First-principles data

ZnCdAl4O8 (F-43m) by PBEsol -> energy of formation -2.59 eV/atom